transition-state theory on rev-vdW-DF2//r2SCAN+rVV10 run on a-HfO2 with a surface OH coverage of 6.7 per nm², tetrakis(dimethylamido)hafnium adsorbed on a full inhibitor layer of pinacolborane (bound by HBpin + H* → BC6H12O2* + H2; 3.3 per nm²), less one molecule per cell,, 1.19 nm² periodic slab, gas held at 10 Pa (remark: not checked against measurements; one patch of a glass that a learned potential made; with estimated vibrations) finished: log10 of the equilibrium fractional coverage by the intact molecule at 250 °C, ignoring reactions = -8.1
transition-state theory on rev-vdW-DF2//r2SCAN+rVV10 run on a-SiO2 with 4.1 F/nm², bis(cyclopentadienyl)ruthenium adsorbed, 1.45 nm² periodic slab, gas held at 10 Pa (remark: not checked against measurements; one patch of a glass that a learned potential made; the slab has a lower form) finished: log10 of the equilibrium fractional coverage by the intact molecule at 250 °C, ignoring reactions = -7.9
transition-state theory on r2SCAN+rVV10 run on Si(100)-(2×1):NH2,H (one pair per dimer, NH2 confined to one side of the dimer row), MoO2Cl2 adsorbed, 1.18 nm² periodic slab, gas held at 10 Pa (remark: not checked against measurements) finished: log10 of the equilibrium fractional coverage by the intact molecule at 250 °C, ignoring reactions = -4.1
transition-state theory on optB88-vdW//r2SCAN+rVV10 run on bare TiN(100), MoO2Cl2 adsorbed on a full inhibitor layer of iodoethane (bound by EtI → C2H5* + I*; 1.7 per nm²), less one molecule per cell,, 1.78 nm² cell, gas at 10 Pa (remark: not checked against measurements; its electronic state is in doubt; the inhibitors move aside, over an unknown barrier; with estimated vibrations) finished: log10 of the equilibrium fractional coverage by the intact molecule at 400 °C, ignoring reactions = 0.0